TiAl3-type Pd3In (I4/mmm), Sn substituting for Pd (site 2 of 2), 1 in 24; r2SCAN; density of electronic states g(E) within roughly 0.4 eV on either side of the Fermi level: 0.419 states/eV per atom
TiCoSn (P63/mmc), (10-10) surface, 11.4 Å film; r2SCAN+rVV10; density of electronic states g(E) within roughly 0.2 eV on either side of the Fermi level: 1.038 states/eV per atom
orthorhombic CuGeO3, Cl-on-O substitution (Cl_O) (3-fold site), sublattice concentration 1/24; mBEEF (remark: not the ground state; doubtful: it includes the strain energy of another functional's geometry); substitution energy E_sub: 2.00 eV
As5Ga6P (C2, no. 5); HSE06; shortest interatomic distance: 2.384 angstrom
Pd-Au-Ag compound Pd5Au2Ag (Pbam, no. 55), neutral Pd vacancy (V_Pd) (site 2 of 3), 32 atoms/cell; r2SCAN; density of electronic states g(E) within roughly 0.4 eV on either side of the Fermi level: 1.003 states/eV per atom
AsSU (I4/mmm, no. 139), neutral As vacancy (V_As), 30-atom simulation cell, with respect to the elemental phases; HSE06 (remark: doubtful: it includes the strain energy of another functional's geometry); energy of formation: 0.76 eV
La2Pd4BiSb3 (P-4m2), Au substituting for Pd (site 2 of 3), 1 in 16; r2SCAN; a-axis length: 4.681 angstrom; lattice parameter c: 10.75 angstrom; average bond length at the dopant site (4 nearest neighbors): 2.755 angstrom; change in average atomic volume: 0.447 %
1T-NbS2, Li-on-Nb substitution (Li_Nb), sublattice concentration 1/9; r2SCAN+D3(BJ); substitution energy E_sub: 1.28 eV
GdSc3Cu16Ga4 (P-43m); PBEsol; net spin moment: 0.29 Bohr magnetons per atom
Sc-Pd compound Sc3Pd2 (P4/mmm, no. 123); PBEsol; elastic tensor component C33: 115.5 GPa; elastic tensor component C44: 46.84 GPa; Hill-averaged Poisson ratio: 0.314; speed of sound (longitudinal, polycrystalline): 4.900 km s⁻¹; transverse sound velocity v_t of the polycrystalline aggregate: 2.553 km s⁻¹; Debye temperature Θ_D from the average sound velocity: 320.4 K
As3Ga6NPSb (Pm, no. 6); PBEsol; V/N: 20.8 Å³/atom
CsCl-type FeSi, Ga-on-Fe substitution (Ga_Fe), sublattice concentration 1/16; SevenNet-l3i5 (machine-learned potential); substitution energy E_sub: 3.00 eV
silver chloride AgCl (P4_2/mnm, no. 136), (110) surface plane, thickness t = 22.5 Å; OFR2 (remark: doubtful: it includes the strain energy of another functional's geometry); surface formation energy: 0.07 J/m2
CuI (P-3m1), Te substituting for I, 1 in 18; LDA (remark: doubtful); total magnetization of the cell: 0.002 μ_B; max. atomic spin moment m_s: 0.000 μ_B
cesium rubidium sodium selenide CsRbNa2Se2 (P4mm, no. 99), Sr-on-Na substitution (Sr_Na), sublattice concentration 1/8; r2SCAN; a-axis length: 5.020 angstrom; lattice parameter c: 8.221 angstrom; average bond length at the dopant site (4 nearest neighbors): 2.990 angstrom; change in average atomic volume: 6.220 %
In2AlAs3 (P63mc), (10-10) surface, 7.3 Å film; HLE17; calculated band-gap energy: 1.32 eV